When monoclinic Al3In4N8Sc (Cm, monoclinic) is calculated with PBE, the mean distance from the Sc site to its 4 nearest neighbours is 2.120 Å.
We ran PBEsol on monoclinic Al3N4Sc (Pm, monoclinic) and found that its mean distance from the Sc site to its 4 nearest neighbours is 2.055 Å.
When monoclinic BN4Sc3 (Pm, monoclinic) is calculated with PBEsol, the mean distance from the Sc site to its 4 nearest neighbours is 2.109 Å.
When monoclinic GaN4Sc3 (Pm, monoclinic) is calculated with PBEsol, the mean distance from the Sc site to its 4 nearest neighbours is 2.133 Å.
When monoclinic Al2N3Sc (Cm, monoclinic) is calculated with PBE, the mean distance from the Sc site to its 4 nearest neighbours is 2.079 Å.
We ran PBEsol on ScGa2Al3N6 (Cm) and found that its mean distance from the Sc site to its 4 nearest neighbours is 2.045 Å.
When monoclinic InN2Sc (Cm, monoclinic) is calculated with PBEsol, the mean distance from the Sc site to its 4 nearest neighbours is 2.094 Å.
We ran PBE+D3(BJ) on monoclinic Al2BN4Sc (Cm, monoclinic) and found that its mean distance from the Sc site to its 4 nearest neighbours is 2.178 Å.
We ran PBEsol on monoclinic Ga5N6Sc (Cm, monoclinic) and found that its mean distance from the Sc site to its 4 nearest neighbours is 2.053 Å.
We ran PBE on monoclinic AlGa2N4Sc (Pm, monoclinic) and found that its mean distance from the Sc site to its 4 nearest neighbours is 2.074 Å.
We ran PBEsol on AsGaSc2N4 (Pm) and found that its mean distance from the Sc site to its 4 nearest neighbours is 2.139 Å.
When monoclinic La3O6Sc (Cm, monoclinic) is calculated with LDA, the mean distance from the Sc site to its 4 nearest neighbours is 2.045 Å.
When monoclinic Al3BN6Sc2 (Cm, monoclinic) is calculated with PBE, the mean distance from the Sc site to its 4 nearest neighbours is 2.064 Å.
When monoclinic GaN2Sc (Cm, monoclinic) is calculated with PBE, the mean distance from the Sc site to its 4 nearest neighbours is 2.093 Å.
When monoclinic Cu2S3Sc2Se (C2, monoclinic) is calculated with PBEsol, the mean distance from the Sc site to its 4 nearest neighbours is 2.469 Å.
We ran PBEsol on monoclinic AlN6Sc5 (Cm, monoclinic) and found that its mean distance from the Sc site to its 4 nearest neighbours is 2.137 Å.